Simulation summary

[r²SCAN] rhombohedral Ti2CN (space group R-3m): density = 5.13 g/cm³, energy above competing phases = 6 meV/atom, states at Fermi level = 0.33 per eV per atom
[r2SCAN+U+rVV10] triclinic Mn4As3O11H5 (space group P-1) (remark: the magnetic order is undecided): magnetic moment = 0.0 μB per atom
[r2SCAN+U] Mg3Co2Mn2O8 (space group C2/m): bulk modulus = 156 GPa
[r²SCAN] orthorhombic PtNiTa (space group Ama2): formation energy = -0.6 eV per atom
[r2SCAN, harmonic] hexagonal Ti2Si (space group P-62m): lowest optical phonon at Γ (negative if imaginary) by r2SCAN = 165 cm⁻¹, highest phonon at Γ without the LO shift by r2SCAN = 468 cm⁻¹, lowest phonon among the waves that double the cell (negative if imaginary) by r2SCAN = 118 cm⁻¹, most imaginary phonon (negative, or 0 if there is none) by r2SCAN = 0 cm⁻¹, top of the phonon spectrum by r2SCAN = 496 cm⁻¹, mean phonon frequency by r2SCAN = 266 cm⁻¹
[r2SCAN+U] tetragonal Ge2MoO6 (101) (space group P42/mnm): surface energy = 1.1 J/m²
[GGA-PBEsol] Ta3In2C2 (space group P-3m1), compare: mixture: volume in PBEsol = 15.30 Å³ per atom, formation energy in PBEsol = -0.458 eV per atom
[r²SCAN] orthorhombic Ta2TiON4 (001) (space group Cmcm): ionization energy = 5.2 eV
[r²SCAN] MnPd4 (space group I4/m): density = 10.71 g/cm³, energy above competing phases = 9 meV/atom, cohesive energy = 4.22 eV/atom, states at Fermi level = 0.97 per eV per atom
[r²SCAN] SrRu2Ge2 (space group I4/mmm): mean energy of a set of vacancies = 2.41 eV
[r²SCAN] orthorhombic ordered Cd0.5Zn0.5SnO3 (space group Ibca): shear modulus = 64 GPa, Young's modulus = 169 GPa
[r²SCAN] orthorhombic Ni2SiP (space group Pnma), no spin: volume = 12 Å³ per atom
[r²SCAN] orthorhombic Bi6PtRu (space group Pmn21): density = 11.37 g/cm³, energy above competing phases = 89 meV/atom, cohesive energy = 3.22 eV/atom, states at Fermi level = 0.48 per eV per atom
[an optimally tuned hybrid (PBE-based)] orthorhombic Cd2HoNaO4 (space group Cmmm) (remark: 4f levels left out): theoretical excess of the least direct gap over the band gap, by the optimally tuned hybrid = 0.00 eV, tuned share of exact exchange at short range = 22.0 %, spread of the Wannier function that it's tuned on = 1.28 Å²
[r²SCAN] tetragonal Pd4CoB (space group I4/m) (remark: the magnetic order is undecided): magnetic moment = 0.3 μB per atom
[r²SCAN] tetragonal Au2MgGeS4 (space group I-42m): magnetic moment = 0.0 μB per atom
[HSE] orthorhombic AlAc2P3 (space group Pnma): theoretical band gap = 0.4 eV
[r2SCAN+U] monoclinic TiScMnLi3O6 (space group C2): shear modulus = 62 GPa, Young's modulus = 158 GPa
[r²SCAN] monoclinic Hf29CoN40 (space group C2/m), neutral vacant N site (Va(N)), N-rich: formation energy = -0.7 eV
[r2SCAN+rVV10] tetragonal HfSe (001) (space group I41md): surface energy = 1.7 J/m²
[r2SCAN+rVV10] trigonal La2BaGeSe2 (space group P-3m1): formation energy = -1.9 eV per atom
[r2SCANh] tetragonal Be23Zn8GeTe32 (space group P-42m): magnetic moment = 0.0 μB per atom
[RPBE] orthorhombic PdPt2Si (010) (space group Cmcm), slab: large: adsorption energy of H by RPBE = -0.37 eV, adsorption energy of S by RPBE = -1.35 eV, adsorption energy of H less that of S by RPBE = 0.98 eV
[r²SCAN] Sr3Sc2Si3O12 (space group Ia-3d): bulk modulus = 140 GPa
[r²SCAN] monoclinic Al2Ru2Ca2B (space group C2/m): magnetic moment = 0.0 μB per atom
[HSE] orthorhombic AlKAs4 (space group Pnma): volume = 26 Å³ per atom
[RPA, on RPBE's structures] tetragonal GaCu3Pt4 (101) (space group I4/mmm), sites: 2: adsorption energy of OH in the RPA = 0.13 eV
[HSE] rhombohedral CaC2S2O6F6 (calcium triflate) (space group R-3): theoretical least direct gap = 8.72 eV
[r2SCAN+rVV10] triclinic Si18S35 (space group P1): density = 2.34 g/cm³, energy above competing phases = 47 meV/atom, cohesive energy = 4.37 eV/atom
[r2SCAN+rVV10] triclinic Cs2C14As3 (space group P-1): volume = 19 Å³ per atom
[r2SCAN+rVV10] orthorhombic CsSnBr3 (cesium tin bromide) (space group Pnma): volume = 36 Å³ per atom
[r²SCAN] NaLi5MgTe4 (space group R3m): distance from the electrons' edge to the other spin's = 0.00 eV, electrons' distance to the next band at their edge = 1.07 eV, holes' least distance to the next band, among the states near their edge = 0.00 eV, hole mass in the lightest direction = 0.85 mₑ, distance from the holes' edge to the other spin's = 0.00 eV, holes' distance to the next band at their edge = 0.00 eV